We ran r2SCAN on LiCa3NbN4 (C2/c) and found that its volume is 16.4 Å³ per atom.